First-principles data

Formula  Symmetry  Case  Theory  Result
Ta2Ge  I4/mmm  -  PBEsol+SOC  DOS within ~0.2 eV of E_F 0.488 states/eV per atom; mean Fermi speed 5.013 10⁵ m/s
trigonal TaPtS3Se  No. 156  -  r²SCAN+rVV10  DOS within ~0.2 eV of E_F 0.339 states/eV per atom; VRH shear modulus G 29.75 GPa; VRH-averaged elastic modulus E 73.55 GPa; C11 171.5 GPa; C12 47.81 GPa; C13 18.44 GPa
orthorhombic Ca2Ir2Al  No. 71  -  DFT (PBEsol)  DOS within ~0.2 eV of E_F 0.442 states/eV per atom
cubic CsRbLaRuO6  No. 216  -  DFT (PBEsol)  DOS within ~0.2 eV of E_F 0.531 states/eV per atom
tetragonal FeRh4AgGa2  No. 123  -  DFT (r2SCAN)  DOS within ~0.2 eV of E_F 0.411 states/eV per atom; spin polarisation of the electronic states near the Fermi level -31.88 %; largest on-site spin moment 3.398 Bohr magnetons
monoclinic Pd3Mn7  No. 12  -  HSE03  DOS within ~0.2 eV of E_F 0.417 states/eV per atom; spin polarisation of the electronic states near the Fermi level -45.72 %; largest on-site spin moment 4.083 Bohr magnetons
Cu2GeAs2  I-42d  on the lattice of Cu2GeP2  hybrid DFT (HSE06)  DOS within ~0.2 eV of E_F 0.034 states/eV per atom
T′-phase La2CuO4  -  -  DFT (PBEsol)  DOS within ~0.2 eV of E_F 0.124 states/eV per atom